Task: estimate the DFT (r2SCAN) result for interstitial oxygen in amorphous indium zinc oxide (In:Zn = 2:1) (site hosting a peroxide (O–O) dimer at q = 0, O neighbours In at 2.21, 2.27, 2.27 Å and O neighbours In at 2.09, 2.36, 2.64 Å) (remark: a learned potential made the glass; not checked against measurements, and a related check on crystals missed; a single hole may be bound too weakly; one site in one model; includes a lasting rearrangement of the glass).
Answer: effective correlation energy U 0.22 eV

Q: What does r²SCAN with HSE06 band edges give for a tungsten-for-magnesium substitution (WMg) in magnesium aluminum oxide spinel (at the chemical-potential limit giving the lowest formation energy, Δμ(W) = 0 eV, Δμ(Mg) = -3.01 eV (elemental references)) (remark: not checked against measurements)?
A: The formation energy with Fermi level at valence band top (charge +2) is -4.00 eV, the formation energy with Fermi level at valence band top (charge +1) is 0.51 eV, the formation energy with Fermi level at valence band top (charge 0) is 5.95 eV, the formation energy with Fermi level at valence band top (charge -1) is 12.40 eV, the formation energy with Fermi level at valence band top (charge -2) is 18.95 eV and the formation energy with Fermi level in mid gap is 3.18 eV.

Q: What does DFT (r2SCAN) give for a native silicon interstitial (Si(i)) in zinc blende silicon carbide (total spin moment of 1 μB in the +3 charge state and 2 μB in the +2 charge state) (remark: the spin is unsure; depends on the cell's size)?
A: The mass-weighted displacement ΔQ between the charge states (+3/+2) is 0.33 amu^½ Å and the largest displacement of an atom between the charge states (+3/+2) is 0.02 Å.

Q: What does DFT (r2SCAN) give for an In atom (with a share of the trapped electrons; neighbours O at 2.11, 2.17 and 2.20 Å; nearest metal In at 2.98 Å; 2.42 Å from the defect) at interstitial H (charge -1; as a hydroxyl; nearest metals Zn at 2.2 Å, In at 2.4 Å, In at 2.6 Å, In at 2.8 Å and Ga at 3.3 Å) in amorphous phase of In-Ga-Zn-O with 2:3:1 cation stoichiometry (remark: a learned potential made the glass; metals trap two of the electrons, and in HSE06 such forms are almost never as stable as charge +1)?
A: The gain of s electrons in the atom's sphere (relative to the same atom without the defect) is 0.21.

Q: What does HSE06 on r²SCAN geometries give for Ir on Si's site at the perfect 60° dislocation in Si (space group Fd-3m) (Burgers vector 1/2⟨110⟩, line along ⟨110⟩, glide plane (111), core structure: glide set, with a 5/7 ring and its core atoms paired along the line, one defect per 15.4 Å of line) (remark: the same calculation in r2SCAN missed its lab check)?
A: The binding energy to the dislocation (positive if they attract, Fermi level at mid-gap, charge -1 at the core and +1 in the bulk) is 1.17 eV, the binding energy to the dislocation (positive if they attract, charge 0) is 1.07 eV and the binding energy to the dislocation (positive if they attract, charge -1) is 1.55 eV.

Q: What does r²SCAN on r²SCAN+rVV10 geometries give for the reaction Si-H + HCl → Si-Cl + H2 of one molecule with one Si-H bond in hydrogenated amorphous silicon (a-Si:H) containing 10% hydrogen (H12Si108 supercell) (at a 1.5 Å bond chosen as representative, where the Si under attack has one H neighbor at 1.50 Å and three Si at 2.33, 2.35 and 2.48 Å, and the leaving H is bound to 1 Si) (remark: barely checked against measurements; a learned potential made the glass; some cells of the glass have a lower form; probably about 0.2 eV too low, to judge by coupled cluster on molecules)?
A: The transition-state energy (relative to the free gas and the empty glass) is 1.35 eV.

Q: What does PBE0-D3(BJ) on r²SCAN+rVV10 geometries give for the reaction Si-N + HCl → Si-Cl + H-N of one molecule with one Si-N bond in amorphous Si4O5N2 (at one 1.75 Å bond picked for a low transition state, with the attacked Si bonded to 2 O and 2 N, and the leaving N to 3 Si at angles of 115° and 129° to the bond) (remark: a learned potential made the glass)?
A: The theoretical gap of the cell at Γ (before the molecule comes) is 6.73 eV and the theoretical gap of the cell at Γ (with the molecule beside it, before it reacts) is 6.75 eV.

Task: estimate the r²SCAN+rVV10 on rescaled rev-vdW-DF2 geometries result for substitutional H at a lattice site 2.3 Å below the stepped Ru(10-15) surface (H in a side position in the vacancy, including vacancy formation) (remark: the same calculation in rev-vdW-DF2 missed its lab check on pure metals; metastable, as the impurity lies lower away from the site).
Answer: substitution energy (H taken from gaseous ½ H2, Ru returned to solid Ru) 1.93 eV and segregation energy (from the like site 3.9 Å deep, negative if this site is favored) -0.61 eV

Task: estimate the DFT (PBEsol) result for the band of the Hf-Cl stretch of Cl bonded to Hf (2 modes per cell) at the reacting site after the step O-H* + HfCl4 → O-HfCl3* + HCl on α-cristobalite SiO2(101) surface with 2.4 trimethylsiloxy and 2.4 OH groups per nm² (cell area 1.6 nm²) (remark: one of several forms of this termination; the product may have lower forms).
Answer: mean length of the stretching bonds 2.317 Å

Q: What does r²SCAN + Kubo-Greenwood on PBEsol geometries give for a random distribution of interstitial oxygen in dicobalt silicide (space group Pnma) (12.0 per 100 host sites, ferromagnetic initial configuration, static lattice, directionally averaged, two-current model) (remark: not checked against measurements; spin mixing could raise it; the host has few or slow carriers, so it may be off severalfold; any ferromagnetism of this host is weak, and may not be real; this functional tends to overestimate metals' moments)?
A: The residual resistivity is 225 μΩ cm and the residual resistivity per defect concentration is 19 μΩ cm per % of sites.

Q: What does hybrid DFT (HSE06) give for the fluorine-aluminum pair (FO–AlGe) in quartz-type germania (ground-state structure at each charge state q) (remark: not checked against measurements)?
A: The relaxation volume (charge 0) is 5.0 Å³, the slope of the formation energy with tensile biaxial strain in the (001) plane (charge 0) is -19 meV/%, the slope of the formation energy with tensile strain under uniaxial stress along [100] (charge 0, minimum over orientations) is -19 meV/% and the slope of the formation energy with tensile strain under uniaxial stress along [100] (charge 0, maximum over orientations) is 3 meV/%.

Task: estimate the DFT (r2SCAN) result for Si_Zn-doped Zn2SnO4 (P4122) at 6.25% site fraction, 1.5×10²¹ Si/cm³ (uncharged dopants in a regular array, each next to 4 oxygen atoms, r2SCAN lattice as before doping, point symmetry 2 at the dopant, SOC ignored) (remark: not checked against measurements; another form is close in energy, and other methods may prefer it).
Answer: Fermi level above the conduction band edge 1.877 eV

Q: What does rev-vdW-DF2 give for CC(O)O adsorbed on the Pt (111) facet?
A: The shortest bond from adsorbate C to surface Pt is 1.96 Å, the shortest bond from adsorbate O to surface Pt is 2.12 Å, the C-C bond length within the adsorbate is 1.52 Å and the longest C-O bond length within the adsorbate is 1.33 Å.

Task: estimate the r²SCAN+rVV10 result for a surface Si atom (bonded to 2 Si and Ge, and to F of the adsorbate; 0.4 Å below the adsorbate-free surface's top heavy atom) beside reacted ClF3 (split into Cl (on Ge) and 3 × F (on Si)) on buckled-dimer Si0.5Ge0.5(100)p(2×2) surface without adsorbates (adsorbed at an areal density of 0.82/nm²) (remark: one random arrangement of the alloy; other products may be lower).
Answer: bond length Si-Si 2.37 Å, bond length Si-Ge 2.53 Å and bond length Si-F (to the adsorbate) 1.61 Å

Q: What does rev-vdW-DF2 give for a 5-atom Fe cluster on bare GaAs(110) (lowest form found, unreacted with the surface) (remark: the same calculation in r2SCAN+rVV10 missed its lab check; an atom lies within the surface; a larger cell may hold a lower, longer shape; rests on an intact structure that is metastable against reacting with the surface; the heaped form may be barely stable, or a saddle)?
A: The energy to detach one atom as an isolated adatom is 0.29 eV.

Task: estimate the r²SCAN molecular dynamics result for one impact of a neutral 5 eV F atom on unterminated amorphous InGaZnO4 (along the normal, aimed 0.1 Å from the highest In atom, closest distance of the line 1.69 Å to O at the top and 0.10 Å to In 1.2 Å below the top, with the slab at 0 K) (remark: not checked against measurements; one trajectory, not a mean; a learned potential made the glass).
Answer: exit angle of the reflected F (from the normal) 12 degrees and scattering angle of the reflected F (from its incident direction) 168 degrees